Calculated properties

| Crystal | Case | Method | Substitution energy [eV] |
|---|---|---|---|
| LT-GePtTi | iridium incorporated on the platinum sublattice, 1 in 8 | DFT-PBE | 0.60 |